Computed values

HSE06 ΔSCF on r2SCAN+rVV10 geometries run on (-111)-oriented monoclinic HfO2 after surface hydroxylation (2.3 × 10¹⁴ terminal and 2.3 × 10¹⁴ bridging OH groups/cm²), O atom (in C3H8AlO2; bonded to C and Al, and to Hf of the surface) of the adsorbed product of the step O-AlMe(OiPr)* + H2O → O-Al(OH)(OiPr)* + CH4 (earlier: AlMe2(OiPr) monomer binds at O-H and loses Me as CH4), θ = 0.76 nm⁻² (remark: not checked against measurements; the product may have lower forms) finished: O 1s XPS chemical shift vs. the O atom bonded to C and Al in gas-phase dimethylaluminium isopropoxide (DMAI) = 0.01 eV
HSE06 ΔSCF on r2SCAN geometries run on amorphous In-Zn oxide (In:Zn = 1:3), O atom (of a hydroxyl; neighbours Zn at 2.02 Å (which has 4 O), Zn at 2.06 Å (4 O), In at 2.20 Å (5 O); H at 0.990 Å; 0.99 Å from the defect) at interstitial H (charge +1; as a hydroxyl; nearest metals Zn at 2.4 Å, Zn at 2.4 Å, Zn at 2.6 Å, Zn at 2.6 Å and In at 2.6 Å) (remark: a learned potential made the glass; without the cell's charged background, about 0.2 eV higher per unit of positive charge) finished: oxygen 1s core-level binding energy minus its mean value in the film without defects = 1.91 eV
LAK ΔSCF on r2SCAN geometries run on amorphous phase of In-Ga-Zn-O with 3:1:1 cation stoichiometry, O atom (of a hydroxyl; neighbours Ga at 1.93 Å (which has 4 O), Zn at 2.08 Å (5 O), In at 2.22 Å (6 O); H at 1.015 Å; 1.01 Å from the defect) at interstitial H (charge -1; as a hydroxyl; nearest metals Ga at 2.4 Å, Zn at 2.5 Å, In at 2.6 Å, In at 2.8 Å and In at 2.9 Å) (remark: a learned potential made the glass; it may ionize in a larger cell; metals trap two of the electrons, and in HSE06 such forms are almost never as stable as charge +1; includes a lasting rearrangement of the glass; without the cell's charged background, about 0.2 eV higher per unit of positive charge) finished: oxygen 1s core-level binding energy minus its mean value in the film without defects = 2.12 eV
r2SCAN ΔSCF run on amorphous In-Ga mixed oxide with a molar In-to-Ga ratio of 1:2, O atom (neighbours Ga at 1.85 Å (which has 4 O), Ga at 1.89 Å (5 O), Ga at 1.94 Å (5 O); 2.37 Å from the defect) at an O vacancy with one H 4.3 Å away (charge +1; as H on metal; the missing O was bonded to 1 In and 2 Ga; the metals nearest to the vacant site are Ga at 1.9 Å, In at 2.0 Å, Ga at 2.3 Å, In at 2.9 Å and Ga at 3.5 Å) (remark: not checked against measurements; a learned potential made the glass; without the cell's charged background, about 0.2 eV higher per unit of positive charge) finished: oxygen 1s core-level binding energy minus its mean value in the film without defects = -0.16 eV